SF6 adsorbed on fluorinated rutile TiO2(110) with 5.2 terminal and 5.2 bridging F per nm² (coverage 0.87 × 10¹⁴ cm⁻², molecular state) was studied in r2SCAN+rVV10 (remark: the surface is metastable, as it has a lower form), where its net charge of the adsorbed species by Bader partitioning equals 0.00 e and its vacuum level shift ΔE_vac due to adsorption equals -0.09 eV. Within optB88-vdW//rev-vdW-DF2, the reaction SiH4* → SiH3* + H* on Ni/Si-terminated NiSi(111) precovered with 1.9 (Cp) per nm² (simulation cell of 1.54 nm² in the surface plane) (remark: the same calculation in rev-vdW-DF2 missed its lab check on clean surfaces' barriers; the surface itself rearranges; the clean surface's cell may differ in width; the clean surface's value is doubtful; it binds differently on the clean surface) is found to have a transition-state energy relative to that on the clean surface, both referenced to the gas phase of -0.16 eV. SnO2 (P42/mnm) doped on the O site at an atomic ratio Br/(Br+O) of 3.12% (1.7×10²¹ cm⁻³) (periodic array of neutral dopants, at the undoped r2SCAN lattice, site symmetry m, no spin-orbit coupling) was studied in TASK on r2SCAN geometries (remark: the same calculation in HSE06 missed its lab check; another form is close in energy, and other methods may prefer it), where its calculated ΔEg (undoped host, same electron density, jellium background) equals -0.030 eV, its blue shift of the absorption edge of the undoped host at the same electron concentration in jellium equals 1.717 eV, its conductivity effective mass of the undoped host with an equal electron concentration in jellium equals 0.456 m0 and its intraband plasma frequency of the pure host at equal electron doping with a homogeneous neutralizing background equals 2.28 eV. Within HSE06 on r2SCAN geometries, the undissociated screw dislocation in ZnTe (F-43m, no. 216) (Burgers vector 1/2⟨110⟩, line along ⟨110⟩, core structure: shuffle set, in the middle of a six-membered ring, dipole array with cores 21 Å apart) (remark: this method missed its lab check) is found to have an E_HOMO − E_VBM(bulk), with bulk Eg = 2.24 eV of 0.15 eV and a lowest unoccupied state above the bulk valence band maximum, for a bulk band gap of 2.24 eV of 2.06 eV. Within r2SCAN on HSE06 geometries, a defect pair of O-site N and O-site C (N_O–C_O) in β-Ga2O3 (C2/m, no. 12) (charge 0, spin 1/2, on the O site with 3 Ga at a mean 1.87 Å and the O site with 3 Ga at a mean 1.87 Å, about Cs symmetry, nucleus: Ga with 5 O at 1.94 to 2.10 Å and 1 N at 2.06 Å, 2.94 Å from the atom with the most spin) (remark: this charge is never the stable one) is found to have a CQ(⁶⁹Ga) of 13.7 MHz and a net spin within the atom's Voronoi cell of 0.000 electrons. Within harmonic transition-state theory on RPBE//rev-vdW-DF2, the reaction Mo(N(CH3)2)4* → Mo(N(CH3)2)3* + N(CH3)2* on Mo(110) precovered with 11.4 H per nm² (1.75 nm² cell) (remark: may be too fast, as any rise to the separated fragments isn't counted; the reactant is unbound in this method, so this means little) is found to have a log10(k1/s⁻¹), forward step, T = 200 °C of 7.7, a log10(k1/s⁻¹), forward step, T = 300 °C of 8.5 and a log10(k1/s⁻¹), forward step, T = 400 °C of 9.0. an isolated pair of neutral Tc and Ba atoms (lowest electronic state found) was studied in scalar-relativistic r2SCAN, where its energy of the highest occupied orbital at an internuclear distance of 1.4 Å equals -4.74 eV, its energy of the highest occupied orbital at an internuclear distance of 1.5 Å equals -4.23 eV, its energy of the highest occupied orbital at an internuclear distance of 1.6 Å equals -3.63 eV, its energy of the highest occupied orbital at an internuclear distance of 1.8 Å equals -2.84 eV, its energy of the highest occupied orbital at an internuclear distance of 2 Å equals -2.40 eV and its energy of the highest occupied orbital at an internuclear distance of 2.2 Å equals -3.27 eV. Within rev-vdW-DF2//r2SCAN+rVV10, the reaction AlMe3 → AlC2H6* + CH3* (AlMe3 = trimethylaluminium) on amorphous SiO2 with 4.1 OH per nm² (1.45 nm² cell) (remark: r2SCAN+rVV10 missed its lab check on barriers; one patch of a glass that a learned potential made; the slab has a lower form) is found to have an activation barrier relative to the adsorbed state of 2.69 eV and a transition-state energy relative to the separated reactants of 1.74 eV.